Calculated properties

We ran transition-state theory on r2SCAN+rVV10 (no better than guessing on published processes) on the initial uptake of bis(cyclopentadienyl)dihydridomolybdenum with no inhibitor on bare TiN(100) versus amorphous SiO2 with 4.1 OH per nm² (precursor at 10 Pa) (remark: this method missed its lab check on sticking probabilities; first steps on ideal surfaces, not a film's selectivity; one patch of a glass that a learned potential made; the limits are for a further step that takes 1 s or no time; the slab has a lower form; this approach missed its lab check on selectivity; uptake on SiO2 may be too high; uptake on TiN(100) may be too high) and found that its lower bound on log10 of the TiN(100):SiO$_{2}$ uptake-rate ratio at 150 °C is 0.0, its lower bound on log10 of the TiN(100):SiO$_{2}$ uptake-rate ratio at 250 °C is 4.7, its upper bound on log10(r_TiN(100)/r_SiO$_{2}$) at 150 °C is 7.5 and its upper bound on log10(r_TiN(100)/r_SiO$_{2}$) at 250 °C is 6.9.